{"compound": "ordered Mg0.4Hg0.2Zn0.4Se", "space_group": "No. 5", "method": "HSE06", "V/N [Å^3/atom]": 25.6}
{"compound": "SmAgIn2", "space_group": "I4/mmm", "method": "r²SCAN", "V/N [Å^3/atom]": 23.6}
{"compound": "AsInTe3", "space_group": "No. 11", "method": "Boltzmann equation in r²SCAN+rVV10", "fraction of the phonon thermal conductivity carried by interband tunneling at 300 K (r2SCAN BTE) [%]": 17.62, "mean relative phonon linewidth at 300 K (dispersion-corrected r2SCAN) [%]": 5.0}
{"compound": "ordered Bi2Te1.5S1.5", "space_group": "No. 160", "system": "temperature: 600, bands: hse06, doping: 20", "method": "Boltzmann transport at a constant relaxation time (r²SCAN's bands fitted to HSE06's, with spin-orbit coupling)", "CRTA Seebeck coefficient α at a p-type carrier density of 10²⁰ cm⁻³ and 600 K [μV/K]": 117, "hole m*_cond at p = 10²⁰ cm⁻³ and 600 K [m_e]": 1.05, "complexity factor (p-type, 10²⁰ carriers/cm³, 600 K)": 0.4, "(S²σ)_max for hole doping (CRTA, τ = 10 fs, T = 600 K) [μW/(cm K²)]": 3.8, "doping-optimized p-type power factor along the most favorable axis at 600 K for a 10 fs scattering time [μW/(cm K²)]": 5.8, "p-type power factor anisotropy at 600 K (best-axis peak over worst-axis value at the same doping)": 48.1}
{"compound": "NiAs-type BaO", "space_group": "No. 194", "system": "(11-24)-oriented surface", "method": "r²SCAN", "surface energy σ [J m-2]": 0.63}
{"compound": "MnMo2S4", "space_group": "C2/m", "method": "r²SCAN", "V/N [Å^3/atom]": 17.1}
{"compound": "intermetallic Ca3Ga4", "space_group": "No. 71", "method": "r²SCAN", "V/N [Å^3/atom]": 24.7}
{"compound": "half-Heusler CoSnTa", "system": "(100)-oriented surface, no spin", "method": "r²SCAN", "surface energy σ [J m-2]": 2.51}
{"compound": "B2 FeCo", "space_group": "Pm-3m", "method": "r²SCAN", "total magnetic moment per atom [μ_B/atom]": 2.41, "measured": "saturation moment per atom 2.5 μB (0 K)"}
{"compound": "FeTi2O5 (iron titanium oxide)", "space_group": "No. 63", "system": "temperature: 300", "method": "HSE06", "4ph share of the total scattering rate of heat-carrying phonons at 300 K (HSE06 phonon BTE) [%]": 8.7, "cutoff MFP giving half of the total lattice thermal conductivity at 300 K by the BTE with the HSE06 hybrid functional [nm]": 50.7}
{"compound": "CrGeO4", "space_group": "No. 65", "method": "HSE06", "computed band gap [eV]": 0.00}
{"compound": "intermetallic Li3MgAu2", "space_group": "No. 164", "method": "r²SCAN", "bulk modulus B0 [GPa]": 51}
{"compound": "Rh2Si (rhodium silicide)", "space_group": "No. 62", "method": "r²SCAN+rVV10, from the optical spectrum", "conduction-electron plasma energy [eV]": 3.22}
{"compound": "intermetallic Ba6Rh2Au", "space_group": "No. 162", "method": "r²SCAN", "E_f [eV atom⁻¹]": -0.34}
{"compound": "MgNiMn3O8", "space_group": "R-3m", "system": "temperature: 300, mass of: Ni, mass: 200.0", "method": "Boltzmann equation in the hybrid HSE06, with Ni's mass set to 200", "phonon ⟨Γ/ω⟩ at 300 K (HSE06, BTE, modified mass for one element) [%]": 1.04, "off-diagonal share of the phonon thermal conductivity at 300 K in an HSE06 BTE calculation with the mass of one atomic species changed [%]": 2.95, "relative contribution of four-phonon processes to the scattering of heat-carrying modes at 300 K, from the HSE06 Boltzmann transport equation with the atomic mass of one element modified [%]": 5.0, "κL-weighted median phonon MFP at 300 K (HSE06 BTE, one element's atomic mass modified) [nm]": 37.4}
{"compound": "LaO4Y", "space_group": "No. 8", "method": "r²SCAN0", "total magnetic moment per atom [μ_B/atom]": 0.00}
{"compound": "Mg2Rh5SiB2", "space_group": "P4/mbm", "method": "r²SCAN", "shear modulus [GPa]": 107, "elastic modulus [GPa]": 276}
{"compound": "intermetallic Ti3Al", "space_group": "No. 194", "method": "PBEsol", "ρ(300 K) for 8 nm × 8 nm wire [μΩ-cm]": 43.1}
{"compound": "ScV2O6", "space_group": "Cm", "system": "temperature: 300", "method": "r²SCAN+U", "remark": "without scattering by spins", "lattice thermal conductivity along the most conductive direction at 300 K (BTE, r2SCAN+U) [W/(m K)]": 4.62, "orientation-averaged κph at 300 K with all elements monoisotopic (Boltzmann transport, r2SCAN with a Hubbard U correction) [W/(m K)]": 3.72, "κph,a (300 K, r2SCAN+U BTE) [W/(m K)]": 3.88, "lattice thermal conductivity along the b axis at 300 K (BTE, r2SCAN+U) [W/(m K)]": 4.62, "phonon thermal conductivity in the c direction at 300 K from the BTE with r2SCAN+U force constants [W/(m K)]": 3.22}
{"compound": "BaPdSi (barium palladium silicide)", "space_group": "No. 198", "method": "r²SCAN", "r2SCAN electron-phonon resistivity at 300 K in the lowest-resistivity direction, including any SOC correction [μΩ-cm]": 38.85}
{"compound": "Ag6InF12 (silver indium fluoride)", "space_group": "No. 148", "method": "r²SCAN", "largest atomic magnetic moment [μ_B]": 0.32, "saturation magnetisation μ_0M_s [T]": 0.12, "ferromagnetic stabilization energy relative to the lowest competing magnetic order [meV per magnetic atom]": 3}
{"compound": "LiScO2 (lithium scandium oxide)", "space_group": "No. 141", "method": "r²SCAN", "D_calc [g cm⁻³]": 3.44, "ΔE vs. competing phases [meV per atom]": -67, "cohesive energy (E_coh) [eV atom⁻¹]": 6.07}
{"compound": "Mn13Ge2", "space_group": "C2/m", "method": "r²SCAN", "E_f [eV atom⁻¹]": -0.04}
{"compound": "Y2FeSbO7", "space_group": "Imma", "method": "HSE06", "computed band gap [eV]": 3.39}